Simulation summary

According to r2SCAN, an interstitial hydrogen atom in boron nitride (space group #216) (in the most stable geometry along its diffusion pathway) (remark: not checked against measurements) has a P_min (q = +1, E_F at VBM), lowest principal value of the elastic dipole tensor P_ij (P > 0 for expansion) of 3.5 eV, an elastic dipole tensor, middle principal component, q = +1, E_F at VBM, positive if the defect expands the lattice of 5.4 eV and a largest eigenvalue of the defect force-dipole tensor at charge +1, with the Fermi level at the valence band edge (positive when the defect expands the lattice) of 22.1 eV.
According to PBEsol, an interstitial germanium atom in gallium nitride (in the most stable geometry along its diffusion pathway) (remark: a rival form or path lies close; not checked against measurements) has a P_min (q = +2, E_F at VBM), lowest principal value of the elastic dipole tensor P_ij (P > 0 for expansion) of 19.5 eV, an elastic dipole tensor, middle principal component, q = +2, E_F at VBM, positive if the defect expands the lattice of 24.3 eV and a largest eigenvalue of the defect force-dipole tensor at charge +2, with the Fermi level at the valence band edge (positive when the defect expands the lattice) of 31.1 eV.
At the HSE06 level, a vacancy–lithium defect pair (V(O)–Li(Zn)) in IGZO (space group #10) (cation-ordered structure, lowest-energy configuration for each charge state) (remark: not checked against measurements) shows a P_min (q = -1, E_F at VBM), lowest principal value of the elastic dipole tensor P_ij (P > 0 for expansion) of -5.0 eV, an elastic dipole tensor, middle principal component, q = -1, E_F at VBM, positive if the defect expands the lattice of -4.2 eV and a largest eigenvalue of the defect force-dipole tensor at charge -1, with the Fermi level at the valence band edge (positive when the defect expands the lattice) of -1.5 eV.
At the DD-r2SCAN level, a nitrogen–fluorine defect pair (N(O)–F(O)) in bixbyite indium oxide (charge-state-specific ground-state geometry) (remark: the pair may not be bound; not checked against measurements) shows a P_min (q = +2, E_F at VBM), lowest principal value of the elastic dipole tensor P_ij (P > 0 for expansion) of -0.2 eV, an elastic dipole tensor, middle principal component, q = +2, E_F at VBM, positive if the defect expands the lattice of 4.9 eV and a largest eigenvalue of the defect force-dipole tensor at charge +2, with the Fermi level at the valence band edge (positive when the defect expands the lattice) of 12.5 eV.
According to DD-r2SCAN, a manganese substitutional on hafnium in monoclinic hafnium oxide (space group #14) (charge-state-specific ground-state geometry) (remark: the supercell may bias an open shell's anisotropy; not checked against measurements) has a P_min (q = -1, E_F at VBM), lowest principal value of the elastic dipole tensor P_ij (P > 0 for expansion) of -6.1 eV, an elastic dipole tensor, middle principal component, q = -1, E_F at VBM, positive if the defect expands the lattice of 1.1 eV and a largest eigenvalue of the defect force-dipole tensor at charge -1, with the Fermi level at the valence band edge (positive when the defect expands the lattice) of 1.9 eV.
At the DD-r2SCAN level, a hydrogen–carbon defect pair (Hᵢ–C(As)) in CuAu-I ordered InGaAs₂ (atomically ordered alloy, global-minimum geometry for each charge state q) (remark: not checked against measurements) shows a lowest principal value of the force dipole tensor at defect charge q = 0 (positive when it dilates the crystal) of -7.5 eV, a second-largest principal component of the elastic dipole tensor for charge state 0 (positive if the defect expands the lattice) of -6.5 eV and a P_1 in the 0 charge state (elastic dipole principal values ordered P_1 ≥ P_2 ≥ P_3, positive for dilatation of the crystal) of 1.0 eV.
At the HSE06 level, a copper substitutional on yttrium in cubic yttrium oxide (space group #206) (charge-state-specific ground-state geometry) (remark: the supercell may bias an open shell's anisotropy; not checked against measurements) shows a lowest principal value of the force dipole tensor at defect charge q = 0 (positive when it dilates the crystal) of -12.8 eV, a second-largest principal component of the elastic dipole tensor for charge state 0 (positive if the defect expands the lattice) of -12.8 eV and a P_1 in the 0 charge state (elastic dipole principal values ordered P_1 ≥ P_2 ≥ P_3, positive for dilatation of the crystal) of -8.9 eV.
At the r2SCAN level, an interstitial chlorine atom in magnesium oxide (in the most stable geometry along its diffusion pathway) (remark: not checked against measurements) shows a P_min (q = +1, E_F at VBM), lowest principal value of the elastic dipole tensor P_ij (P > 0 for expansion) of 23.7 eV, an elastic dipole tensor, middle principal component, q = +1, E_F at VBM, positive if the defect expands the lattice of 25.8 eV and a largest eigenvalue of the defect force-dipole tensor at charge +1, with the Fermi level at the valence band edge (positive when the defect expands the lattice) of 37.2 eV.
According to r2SCAN, an interstitial gold atom in 4H-silicon carbide (charge-state-specific ground-state geometry) (remark: not checked against measurements) has a P_min (q = +1, E_F at VBM), lowest principal value of the elastic dipole tensor P_ij (P > 0 for expansion) of 23.3 eV, an elastic dipole tensor, middle principal component, q = +1, E_F at VBM, positive if the defect expands the lattice of 26.9 eV and a largest eigenvalue of the defect force-dipole tensor at charge +1, with the Fermi level at the valence band edge (positive when the defect expands the lattice) of 27.3 eV.
At the RPBE level, a silicon substitutional on copper in C16 copper dialuminide (remark: not checked against measurements) shows an algebraically smallest eigenvalue of P_ij, the elastic dipole tensor (positive if the crystal expands) of 1.3 eV, a median of the three elastic dipole tensor eigenvalues (positive when the crystal tends to expand) of 1.3 eV and a largest principal value of the elastic dipole tensor (positive for lattice expansion) of 3.6 eV.
According to DD-r2SCAN, a vacancy–nitrogen defect pair (V(O)–N(O)) in zinc oxide (charge-state-specific ground-state geometry) (remark: not checked against measurements) has a P_min (q = -1, E_F at VBM), lowest principal value of the elastic dipole tensor P_ij (P > 0 for expansion) of -8.3 eV, an elastic dipole tensor, middle principal component, q = -1, E_F at VBM, positive if the defect expands the lattice of -7.7 eV and a largest eigenvalue of the defect force-dipole tensor at charge -1, with the Fermi level at the valence band edge (positive when the defect expands the lattice) of -6.0 eV.
According to HSEsol, an yttrium substitutional on lanthanum in hexagonal lanthanum oxide (charge-state-specific ground-state geometry) (remark: not checked against measurements) has a lowest principal value of the force dipole tensor at defect charge q = 0 (positive when it dilates the crystal) of -6.7 eV, a second-largest principal component of the elastic dipole tensor for charge state 0 (positive if the defect expands the lattice) of -6.7 eV and a P_1 in the 0 charge state (elastic dipole principal values ordered P_1 ≥ P_2 ≥ P_3, positive for dilatation of the crystal) of -4.5 eV.
At the r2SCAN level, an interstitial tungsten atom in silicon (charge-state-specific ground-state geometry) shows a P_min (q = +1, E_F at VBM), lowest principal value of the elastic dipole tensor P_ij (P > 0 for expansion) of 2.6 eV, an elastic dipole tensor, middle principal component, q = +1, E_F at VBM, positive if the defect expands the lattice of 2.9 eV and a largest eigenvalue of the defect force-dipole tensor at charge +1, with the Fermi level at the valence band edge (positive when the defect expands the lattice) of 2.9 eV.
According to r2SCAN, F on O's site next to a vacancy of O in θ-Al2O3 (space group C2/m) (in its lowest form at each charge) (remark: not checked against measurements) has a P_min (q = -1, E_F at VBM), lowest principal value of the elastic dipole tensor P_ij (P > 0 for expansion) of -4.2 eV, an elastic dipole tensor, middle principal component, q = -1, E_F at VBM, positive if the defect expands the lattice of 2.1 eV and a largest eigenvalue of the defect force-dipole tensor at charge -1, with the Fermi level at the valence band edge (positive when the defect expands the lattice) of 13.1 eV.
According to r2SCAN, a native silicon interstitial in quartz (silica) (space group #154) (charge-state-specific ground-state geometry) (remark: not checked against measurements) has a P_min (q = +2, E_F at VBM), lowest principal value of the elastic dipole tensor P_ij (P > 0 for expansion) of -0.9 eV, an elastic dipole tensor, middle principal component, q = +2, E_F at VBM, positive if the defect expands the lattice of 4.3 eV and a largest eigenvalue of the defect force-dipole tensor at charge +2, with the Fermi level at the valence band edge (positive when the defect expands the lattice) of 12.4 eV.
At the r2SCAN level, an interstitial lanthanum atom in beta-silicon nitride (in the most stable geometry along its diffusion pathway) (remark: not checked against measurements) shows a P_min (q = +3, E_F at VBM), lowest principal value of the elastic dipole tensor P_ij (P > 0 for expansion) of -2.5 eV, an elastic dipole tensor, middle principal component, q = +3, E_F at VBM, positive if the defect expands the lattice of 22.8 eV and a largest eigenvalue of the defect force-dipole tensor at charge +3, with the Fermi level at the valence band edge (positive when the defect expands the lattice) of 22.8 eV.
According to DD-r2SCAN, a hydrogen–vacancy defect pair (Hᵢ–V(Sn)) in rutile tin dioxide (space group #136) (charge-state-specific ground-state geometry) (remark: not checked against measurements) has a P_min (q = -3, E_F at VBM), lowest principal value of the elastic dipole tensor P_ij (P > 0 for expansion) of 5.7 eV, an elastic dipole tensor, middle principal component, q = -3, E_F at VBM, positive if the defect expands the lattice of 10.5 eV and a largest eigenvalue of the defect force-dipole tensor at charge -3, with the Fermi level at the valence band edge (positive when the defect expands the lattice) of 13.2 eV.
At the HSE06 level, a tungsten–fluorine defect pair (W(Hf)–F(O)) in HZO (space group #7) (atomically ordered alloy, global-minimum geometry for each charge state q) (remark: the supercell may bias an open shell's anisotropy; not checked against measurements) shows a P_min (q = -1, E_F at VBM), lowest principal value of the elastic dipole tensor P_ij (P > 0 for expansion) of 3.1 eV, an elastic dipole tensor, middle principal component, q = -1, E_F at VBM, positive if the defect expands the lattice of 7.3 eV and a largest eigenvalue of the defect force-dipole tensor at charge -1, with the Fermi level at the valence band edge (positive when the defect expands the lattice) of 10.9 eV.
At the HSE06 level, a nitrogen substitutional on oxygen in zirconium silicate (space group #141) (charge-state-specific ground-state geometry) (remark: not checked against measurements) shows a P_min (q = -1, E_F at VBM), lowest principal value of the elastic dipole tensor P_ij (P > 0 for expansion) of 3.4 eV, an elastic dipole tensor, middle principal component, q = -1, E_F at VBM, positive if the defect expands the lattice of 4.4 eV and a largest eigenvalue of the defect force-dipole tensor at charge -1, with the Fermi level at the valence band edge (positive when the defect expands the lattice) of 7.3 eV.
According to PBEsol, Re on Ti's site in alpha-Ti (space group P63/mmc) (remark: this method missed its lab check) has an algebraically smallest eigenvalue of P_ij, the elastic dipole tensor (positive if the crystal expands) of -10.0 eV, a median of the three elastic dipole tensor eigenvalues (positive when the crystal tends to expand) of -3.9 eV and a largest principal value of the elastic dipole tensor (positive for lattice expansion) of 5.2 eV.
At the DD-r2SCAN level, a hydrogen–hydrogen defect pair (Hᵢ–Hᵢ) in gallium arsenide (charge-state-specific ground-state geometry) shows a lowest principal value of the force dipole tensor at defect charge q = 0 (positive when it dilates the crystal) of 2.5 eV, a second-largest principal component of the elastic dipole tensor for charge state 0 (positive if the defect expands the lattice) of 3.0 eV and a P_1 in the 0 charge state (elastic dipole principal values ordered P_1 ≥ P_2 ≥ P_3, positive for dilatation of the crystal) of 3.0 eV.
According to DD-r2SCAN, a sulfur substitutional on oxygen in monoclinic zirconia (charge-state-specific ground-state geometry) (remark: not checked against measurements) has a lowest principal value of the force dipole tensor at defect charge q = 0 (positive when it dilates the crystal) of -5.0 eV, a second-largest principal component of the elastic dipole tensor for charge state 0 (positive if the defect expands the lattice) of 6.6 eV and a P_1 in the 0 charge state (elastic dipole principal values ordered P_1 ≥ P_2 ≥ P_3, positive for dilatation of the crystal) of 22.4 eV.
At the PBEsol level, an interstitial silicon atom in cubic diamond (carbon) (in the most stable geometry along its diffusion pathway) (remark: the same calculation in r2SCAN missed its lab check) shows a lowest principal value of the force dipole tensor at defect charge q = 0 (positive when it dilates the crystal) of 35.2 eV, a second-largest principal component of the elastic dipole tensor for charge state 0 (positive if the defect expands the lattice) of 41.5 eV and a P_1 in the 0 charge state (elastic dipole principal values ordered P_1 ≥ P_2 ≥ P_3, positive for dilatation of the crystal) of 83.8 eV.
According to DD-r2SCAN, a vacancy of Ga next to a vacancy of O in β-Ga2O3 (space group C2/m) (in its lowest form at each charge) (remark: not checked against measurements) has a P_min (q = -1, E_F at VBM), lowest principal value of the elastic dipole tensor P_ij (P > 0 for expansion) of -13.0 eV, an elastic dipole tensor, middle principal component, q = -1, E_F at VBM, positive if the defect expands the lattice of 1.2 eV and a largest eigenvalue of the defect force-dipole tensor at charge -1, with the Fermi level at the valence band edge (positive when the defect expands the lattice) of 5.3 eV.